{"formula": "Li8Na4Hg3Pb intermetallic", "sg": "Pm-3m", "xc": "GGA-PBEsol", "remark": "doubtful", "ΔE_mix vs. Fm-3m Li2NaPb and Fm-3m Li2NaHg [meV per atom]": 7.758}